First-principles data

Formula & Space group & System & Method & Remark & Result \\
\hline
the gas-phase ion-pair formation e⁻ + Hf(NEt2)4 → Hf(NEt2)3⁺ (rearranged) + NEt2⁻ + e⁻ & - & - & ωB97M-V//ωB97X-D3(BJ) & not checked against measurements & thermochemical reaction threshold ΔE(0 K) 8.09 eV \\
Rh(EtCp)(chd) adsorbed on Rh(211) & - & chd: 1,3-cyclohexadiene & rev-vdW-DF2 & - & change in zero-point energy upon adsorption -0.18 eV; adsorbate net charge from Bader charge analysis -0.16 e; ΔΦ$_{ads}$ at an area of 1.78 nm² per adsorbate -0.89 eV; highest harmonic vibrational frequency of the adsorbate 3122 1/cm \\
amorphous HfO$_2$ surface with an OH density of 6.7 nm⁻² & - & reaction [C6H13S]* + HfCp(NMe2)3 → NMe2* + [C6H13S]Hf(C5H5)(NMe2)2 (HfCp(NMe2)3 = (cyclopentadienyl)tris(dimethylamido)hafnium) at a full inhibitor layer of hexanethiol (bound by HexSH + OH* → C6H13S* + H2O; 4.2 per nm²), less one molecule per cell,, 1.19 nm² supercell & optB88-vdW//r2SCAN+rVV10 & not checked against measurements; from a constrained structure, not a true saddle; one patch of a glass that a learned potential made & TS energy relative to separated reactants 0.48 eV; ΔE‡ (from the adsorbed state) 1.73 eV \\
interstitial N$_2$ in amorphous In-Ga-O (In:Ga = 2:1) & - & charge state 0, molecular N$_2$, neither N atom bonded to a metal & DFT (r2SCAN) & a learned potential made the glass & d_N–N 1.096 Å; highest harmonic vibrational frequency of the defect atoms (host fixed) 2358 1/cm; mean q$_{Bader}$ of that N -0.07 e \\
Al(N(CH$_3$)$_2$)2F → Al(N(CH$_3$)$_2$)F + N(CH$_3$)$_2$ (all species adsorbed, RhAl(110), Al/Rh termination) & - & - & RPBE//rev-vdW-DF2 & - & forward activation barrier from the adsorbed reactant 0.70 eV; saddle-point energy with respect to the gaseous reactant -0.50 eV \\
wurtzite AlN with compensating vacancies on 4.17% of the cation sites and compensating vacancies on 4.17% of the N sites & - & stress-free, Al46N46 cell & r2SCAN+rVV10 & - & Al effective coordination number 3.9; average bond length l$_{av}$ of Al 1.883 Å; N effective coordination number 3.9; average bond length l$_{av}$ of N 1.883 Å \\
(Gd,Ce):ZrO$_2$, tetragonal P42/nmc, 6.25% Gd plus 3.12% Ce cation-site substitution with compensating vacancies on 1.56% of O sites & - & no applied stress, one SQS realization with cell contents Zr$_{29}$Gd$_2$CeO$_{63}$ & HSE06 on r2SCAN+rVV10 geometries & the same calculation in r2SCAN+rVV10 missed its lab check & relative energy with respect to the ferroelectric Pca2_1 phase 1.4 meV per formula unit \\
Si(100)-(2×1):H with one H per dimer atom & - & MoCl5 adsorbed on a full inhibitor layer of butylphosphonic acid (bound by BuPO3H2 + H* → PC4H10O3* + H2; 5.1 per nm²), 1.18 nm² periodic slab, gas held at 10 Pa & transition-state theory on r2SCAN+rVV10 & not checked against measurements; with estimated vibrations & log10 θ$_{eq}$ of the intact molecule at 400 °C, neglecting reactions -8.0 \\
bimolecular gas-phase exchange CuI + BH$_3$ → CuH + BH$_2$I & - & - & PW6B95-D3(BJ)//ωB97X-D3(BJ) & not checked against measurements & ΔH$_r$(T = 298 K) 89.2 kJ/mol \\
Ni_3/InP(110) (clean surface) & - & lowest-energy structure found, surface reactions included & rev-vdW-DF2 & the same calculation in r2SCAN+rVV10 missed its lab check; an atom lies within the surface; it reacts with the surface, and a lower structure may well be missing; the program warned about an electronic state & mean adsorption energy per atom relative to free atoms (positive = exothermic) 4.56 eV \\
N(CH3)2 adsorbed on Ru(0001) & - & - & rev-vdW-DF2 & - & adsorbate net charge from Bader charge analysis -0.29 e; ΔΦ$_{ads}$ at an area of 1.02 nm² per adsorbate -0.83 eV; highest harmonic vibrational frequency of the adsorbate 2955 1/cm \\
Zr5Sn3Se & P63/mcm & r2SCAN structure & LAK + Boltzmann transport with a constant relaxation time & the same calculation in r2SCAN missed its lab check on Hall coefficients for a constant mean free path; the mean Hall coefficient's sign depends on the scattering that is assumed; so anisotropic that a polycrystal's value can lie far from the mean & normal Hall coefficient at 295 K (low field along a, negative for n-type conduction) 12.1 ×10⁻¹⁰ m³/C; low-field ordinary R$_H$ (295 K, H ∥ c) -4.70 ×10⁻¹⁰ m³/C; low-field ordinary Hall constant at 295 K, averaged over field directions (positive if hole-like) 6.52 ×10⁻¹⁰ m³/C \\
α-cristobalite SiO$_2$(101) surface with 4.9 single silanol groups per nm² & - & ordered monolayer of the silanetriol C8H20O3Si (O-H* + R-Si(OH)3 → O-Si(OH)2R* + H2O, R = octyl), coverage 2.45 molecules nm⁻², 1 per surface cell & BEEF-vdW on rev-vdW-DF2 geometries & this kind of calculation missed its lab check; such changes were mostly too negative; the silanes aren't cross-linked & work function shift ΔΦ on coating (vacuum-level step, excluding band bending) -0.04 eV \\
bare Mo(110) & - & HfCl4 adsorbed on a full inhibitor layer of (dimethylamino)trimethylsilane (bound by SiMe3(NMe2) → SiC5H14N* + ½ H2; 2.0 per nm²), less one molecule per cell,, 1.54 nm² cell, gas at 10 Pa & transition-state theory on rev-vdW-DF2//r2SCAN+rVV10 & not checked against measurements; with estimated vibrations & log10 θ$_{eq}$ of the intact molecule at 250 °C, neglecting reactions 0.0 \\
reaction [MoOCl(OH)$_2$(H$_2$O)$_2$] + Cl⁻ + H⁺ ⇌ [MoOCl$_2$(OH)(H$_2$O)$_2$] + H$_2$O in aqueous solution & - & - & ωB97M-V/SMD//B3LYP-D4 with no outer waters and a literature proton hydration energy & not checked against measurements, and ωB97M-V/SMD's mean absolute error on binding constants is 8.1 log units & log K at 25 °C 4.7; standard Gibbs free energy of reaction at 25 °C -26.7 kJ/mol \\
bare, unpassivated (0001) surface of the α polymorph of Al$_2$O$_3$ & - & C atom (bonded to O and 2 C, and to O of the surface) of intact adsorbed hexafluoroacetylacetone (enol), surface coverage 0.73 nm⁻² & r2SCAN+rVV10 & at best metastable, as a reacted form is lower; a bond of the surface opens & C-O bond distance 1.39 Å; shortest C–C bond length 1.50 Å; longest C-C bond distance 1.56 Å; bond length between adsorbate C and surface O 1.46 Å; vertical offset Δz from the highest non-H atom of the pre-adsorption surface 1.8 Å \\
clean (111) surface of Ir & - & reaction NMe2* → MeN=CH2* + H* (ligand's decomposition on a metal; following HNMe2 → NMe2* + H), 1.02 nm² surface cell & r2SCAN+rVV10 & - & transition-state Bader charge of the reacting N atom -0.98 e; transition-state Bader charge of the reacting C atom 0.24 e; transition-state Bader charge of the reacting H atom 0.06 e \\
5-layer stack of BN in Ab Bc Ab Ba Cb stacking & - & site letters run upward through the stack, cations lowercase and anions uppercase & optB86b-vdW & not checked against measurements & ΔV (electrostatic potential averaged over atomic sites, layer 2 − layer 1, counted from the bottom) 156.9 mV; ΔV (electrostatic potential averaged over atomic sites, layer 3 − layer 2, counted from the bottom) -135.3 mV; ΔV (electrostatic potential averaged over atomic sites, layer 4 − layer 3, counted from the bottom) -8.2 mV; ΔV (electrostatic potential averaged over atomic sites, layer 5 − layer 4, counted from the bottom) -161.1 mV \\
short-circuited capacitor of tetragonal P4mm PbTiO$_3$(001) with TiN(001) electrodes & - & 17 cation planes thick, ending in PbO, rock-salt TiN strained to fit the film, abrupt single-domain model & PBEsol on r2SCAN+rVV10 geometries & not checked against measurements; the electrode is strained by up to 8.1%; carriers spilled into the film in r2SCAN+rVV10, so barriers and fields reflect a pinned band edge, not the interface & electric field across the film thickness (negative when opposing the polarisation) 0.2 MV/cm \\
GaN (wurtzite), Mg content 6.25% and W content 2.08% of cation sites & - & no applied stress, one SQS realization with cell contents Ga$_{44}$Mg$_3$WN$_{48}$ & hybrid DFT (HSE06) & not checked against measurements & unit-cell edge length a 3.203 Å; lattice parameter c 5.189 Å \\
CH$_2$C(N)CHO(ads) on Cu(111) & - & - & rev-vdW-DF2 & - & adsorbate net charge from Bader charge analysis -0.85 e; ΔΦ$_{ads}$ at an area of 0.9 nm² per adsorbate -0.77 eV; highest harmonic vibrational frequency of the adsorbate 3157 1/cm \\
amorphous In-Ga-Zn-O (In:Ga:Zn = 2:2:1) & - & O atom (bonded to 1 In and 2 Ga at 1.86 to 2.12 Å), non-defective cell, melt-quench realization 8 & DFT (r2SCAN) & such values missed their lab check; a learned potential made the glass & C_Q (e²qQ/h) of ¹⁷O 4.53 MHz; asymmetry parameter η of the electric field gradient tensor 0.40 \\
RuH(PF$_3$)$_3$ on Ru/Si-terminated RuSi(110) (CsCl prototype) & - & - & rev-vdW-DF2 & - & nearest surface Si distance from adsorbate Ru 2.52 Å; d$_{min}$(Ru_ads-Ru_surf) 2.98 Å; nearest surface Ru distance from adsorbate H 1.77 Å; length of the longest Ru-P bond within the adsorbed species 2.23 Å; length of the longest F-P bond within the adsorbed species 1.59 Å; Ru-H bond length of the adsorbed species 1.84 Å \\
a free-standing (001) film of 6 cation layers cut from antipolar orthorhombic (Pbca) Hf0.5Zr0.5O2 & - & indexed on a 10.0 × 5.2 × 5.1 Å cell, Hf and Zr in alternate planes, at -1.5% biaxial strain, bare & r2SCAN+rVV10 & not checked against measurements & cation layer 1–2 spacing (surface layer = 1, avg. of both sides) 2.316 Å; cation layer 2–3 spacing (surface layer = 1, avg. of both sides) 2.608 Å; cation layer 3–4 spacing (surface layer = 1, avg. of both sides) 2.561 Å \\